Task: estimate the GGA-PBE result for antimony at the tellurium position (Sb_Te) (6-fold site) in a sheet of bismuth(III) telluride (Bi₂Te₃) (1 in 21).
Answer: lattice parameter a 4.420 Å, vertical height h between the lowest and highest atoms 7.584 Å, average distance from the impurity site to the 6 nearest atoms 3.227 Å and relative variation of the area per atom -0.159 %

Task: estimate the HSE06 hybrid DFT result for a (11-20)-oriented HgMnSeTe surface (space group P3m1) (4.4 Å film) (remark: not the ground state).
Answer: magnetization M 1.2 μB/atom

Task: estimate the r2SCAN meta-GGA result for neutral silicon on the germanium site (Si_Ge) (site 2 of 4) in ordered PtGe₀.₅Si₀.₅ (space group Pm) (32-atom cell).
Answer: mean outward relaxation of the nearest neighbours around the defect -0.053 Å and maximum host-atom displacement Δr_max 0.111 Å

Q: What does GGA-PBEsol give for oxygen at the carbon position (O_C) in ordered Ta₀.₅Nb₀.₅C (space group R-3m) (1 in 14)?
A: The ΔE_sub is -2.8 eV.

Q: What does GGA-PBEsol give for a neutral calcium vacancy (V_Ca) (4-fold site) in SnCa₃H₂ (space group Cmcm) (24-atom cell)?
A: The mean outward relaxation of the nearest neighbours around the defect is 0.134 Å and the maximum host-atom displacement Δr_max is 0.152 Å.

Q: What does DFT-LDA give for a neutral interstitial hydrogen atom (Hᵢ) in Al₂InSb₃ (space group I-4m2) (30-atom cell, from the pure elements) (remark: doubtful: it includes the strain energy of another functional's geometry)?
A: The E_form is 1.1 eV.

Q: What does GGA-PBE give for a (001)-oriented tetragonal barium peroxide surface (space group I4/mmm) (13.8 Å film)?
A: The ionization potential (IP) is 4.4 eV.

Task: estimate the r2SCAN+rVV10 result for Sn₈AuPd (space group C222).
Answer: mean density of states in a window of roughly ±0.2 eV centred on E_F 0.353 states/eV per atom

Q: What does GGA-PBE give for a (10-10)-oriented surface of aluminum nitride (AlN) (10.8 Å film)?
A: The average nearest-neighbor distance ⟨d_NN⟩ is 1.850 Å, the geometric slab thickness excluding atomic radii is 8.945 Å and the separation of the closest pair of atoms is 1.775 Å.

Task: estimate the GGA-PBEsol result for Sn₃Mg₅K₂ (space group I4/mmm).
Answer: lattice parameter a 4.928 Å and lattice parameter c 23.34 Å

Q: What does GGA-PBE give for manganese at the zinc position (Mn_Zn) (site 2 of 3) in Zn₅MgO₆ (space group R3) (1 in 10)?
A: The theoretical largest energy gap near the Fermi level is 0.548 eV and the theoretical energy gap between occupied and unoccupied states is 0.000 eV.

Task: estimate the SevenNet-l3i5 (machine-learned potential) result for BaSeS₃ (space group P2₁/m).
Answer: average volume per atom 29 Å3/atom

Q: What does GGA-PBE give for neutral bismuth on the antimony site (Bi_Sb) in Li₆SbBi (space group R-3m) (under -0.5% of biaxial strain in the (0001) plane ({111} on the underlying cubic axes), 32-atom cell, from the pure elements) (remark: doubtful: it includes the strain energy of another functional's geometry)?
A: The E_form is 0.4 eV.

Q: What does GGA-PBEsol give for a (11-20)-oriented ordered Cs₀.₅Rb₀.₅Cl₀.₅I₀.₅ surface (space group R3m) (10.2 Å film)?
A: The ionization potential (IP) is 5.2 eV.

Task: estimate the GGA-PBEsol result for a (11-20)-oriented ReVB₄ surface (space group P-6m2) (5.7 Å film).
Answer: work function Φ 4.5 eV

Task: estimate the HSE06 hybrid DFT result for the (110) surface of Pb2OFCl (space group Cmme) (10.6 Å film).
Answer: theoretical band gap 3.7 eV